Crystal & Case & Method & Remark & Result \\
\hline
TiN(100) (clean surface) & reaction Si2Cl6 → Si(SiCl3)Cl2* + Cl* at a full inhibitor layer of butanethiol (bound by BuSH → C4H9S* + ½ H2; 5.6 per nm²), less one molecule per cell,, 1.78 nm² surface unit cell & r2SCAN+rVV10 & not checked against measurements; from a constrained structure, not a true saddle; the inhibitors move aside, over an unknown barrier; the reference layer relaxed to a lower form; the top may be a constrained point on the way into the layer & ETS − E(separated reactants) 0.94 eV; increase in TS energy caused by the inhibitor, relative to the uninhibited surface, each at its best site 3.88 eV \\
SiOCH model surface of methylated a-SiO2 (2.8 Si-CH3/nm², 1.4 OH/nm²) & bis(hexafluoroacetylacetonato)copper adsorbed on a full inhibitor layer of (dimethylamino)trimethylsilane (bound by SiMe3(NMe2) + H* → SiC3H9* + C2H7N; 0.7 per nm²), 1.45 nm² surface unit cell & r2SCAN+rVV10 & not checked against measurements; crowded by its periodic images; one patch of a glass that a learned potential made; the slab may have a lower form & molecular ΔE_ads (negative for binding) -1.03 eV \\